Simulation summary

Calculations on the decomposition of surface-bound (CH₃)₃CNH₂ to surface-bound CH₃C(CH₂)(CH₃)NH₂ and H on Rh(111) with 9.9 coadsorbed F atoms per nm² (simulation cell of 1.01 nm² in the surface plane) with harmonic transition-state theory on RPBE//rev-vdW-DF2 (remark: may be too fast, as any rise to the separated fragments isn't counted) yield a log10(k1/s⁻¹), forward step, T = 200 °C of 3.3, a log10(k1/s⁻¹), forward step, T = 300 °C of 4.9 and a log10(k1/s⁻¹), forward step, T = 400 °C of 6.1.
Calculations on the formation of CH₃* and OH* from CH₃OH* on iridium (211) precovered with CH₂CHCH₂ at an areal density of 1.8 × 10¹⁴ cm⁻² (simulation cell of 1.09 nm² in the surface plane) with harmonic transition-state theory on r²SCAN+rVV10//rev-vdW-DF2 (remark: the same calculation in rev-vdW-DF2 missed its lab check on clean surfaces' barriers) yield a log10(k1/s⁻¹), forward step, T = 200 °C of -3.1, a log10(k1/s⁻¹), forward step, T = 300 °C of -0.3, a log10(k1/s⁻¹), forward step, T = 400 °C of 1.7, a log10 of the backward rate constant in site⁻¹ s⁻¹ at 300 °C and unit coverages of -12.0 and a log10 of the unblocked reaction probability per gas-surface encounter at 300 °C (no blocking by the layer) of -9.3.
With harmonic transition-state theory on r²SCAN+rVV10//rev-vdW-DF2, we obtain for Al(CH₃)₃Cl(a) → Al(CH₃)₂Cl(a) + CH₃(a) at the Al-terminated NiAl(100) surface (remark: the same calculation in rev-vdW-DF2 missed its lab check on barriers; a bond is so stretched that an adsorbate may be little more than its pieces) a log10(k1/s⁻¹), forward step, T = 200 °C of 12.6, a log10(k1/s⁻¹), forward step, T = 300 °C of 12.5 and a log10(k1/s⁻¹), forward step, T = 400 °C of 12.4.
Calculations on the reaction Ru(C6H6)(chd)* → Ru(cyclo[CH2CHCHCHCHCH])(C6H6)* + H* on Al/Ru-terminated RuAl(110) (chd: 1,3-cyclohexadiene) with harmonic transition-state theory on RPBE//rev-vdW-DF2 (remark: the barrier may be too low, as DFT didn't follow the whole path; the reactant is unbound in this method, so this means little) yield a log10(k1/s⁻¹), forward step, T = 200 °C of 8.3, a log10(k1/s⁻¹), forward step, T = 300 °C of 9.1 and a log10(k1/s⁻¹), forward step, T = 400 °C of 9.6.